Simulation summary

## Zr$_3$TiRh$_4$ (P4/mmm)
r2SCAN results
first-neighbor distance r(Ti–Rh): 2.65 Å
first-neighbor distance r(Zr–Rh): 2.80 Å

## P$_{15}$H (P$\bar{1}$)
r2SCAN+rVV10 results
first-neighbor distance r(P–H): 1.43 Å
first-neighbor distance r(P–P): 2.18 Å

## (HCl)(Cl2) (P-1)
r2SCAN+rVV10 results
first-neighbor distance r(H–Cl): 1.30 Å
first-neighbor distance r(Cl–Cl): 2.02 Å

## Sr$_2$CrPt$_4$Ga$_3$ (P$\bar{4}$m2)
r2SCAN results
first-neighbor distance r(Pt–Ga): 2.53 Å
first-neighbor distance r(Cr–Pt): 2.60 Å
first-neighbor distance r(Sr–Pt): 3.24 Å

## Zr$_5$Co$_2$Bi (I4/mcm)
r2SCAN results
first-neighbor distance r(Zr–Co): 2.65 Å
first-neighbor distance r(Zr–Bi): 3.13 Å

## C16H36Ag2N4O5 (C2)
r2SCAN+rVV10 results
first-neighbor distance r(O–H): 0.98 Å
first-neighbor distance r(N–H): 1.02 Å
first-neighbor distance r(C–H): 1.09 Å
first-neighbor distance r(C–O): 1.26 Å
first-neighbor distance r(Ag–N): 2.17 Å

## PrICl$_2$ (P2$_1$/m)
r2SCAN+rVV10 results
first-neighbor distance r(Pr–Cl): 2.92 Å
first-neighbor distance r(Pr–I): 3.29 Å

## MgZnNiMnTi4O12 (P1)
r2SCAN+U results
first-neighbor distance r(Ti–O): 1.87 Å
first-neighbor distance r(Zn–O): 2.01 Å
first-neighbor distance r(Mg–O): 2.04 Å
first-neighbor distance r(Ni–O): 2.06 Å
first-neighbor distance r(Mn–O): 2.08 Å

## Li2MnTiO4 (I-4m2)
r2SCAN+U results
first-neighbor distance r(Ti–O): 1.93 Å
first-neighbor distance r(Li–O): 2.02 Å
first-neighbor distance r(Mn–O): 2.07 Å

## Sr$_2$Ir$_3$Ge$_5$ (Ibam)
r2SCAN results
first-neighbor distance r(Ir–Ge): 2.45 Å
first-neighbor distance r(Sr–Ge): 3.07 Å

## Ca$_5$MnN$_5$ (Pbcm)
r2SCAN results
first-neighbor distance r(Mn–N): 1.76 Å
first-neighbor distance r(Ca–N): 2.35 Å

## Ca$_2$LaAl$_9$ (R$\bar{3}$m)
r2SCAN results
first-neighbor distance r(Al–Al): 2.70 Å
first-neighbor distance r(Ca–Al): 3.25 Å
first-neighbor distance r(La–Al): 3.26 Å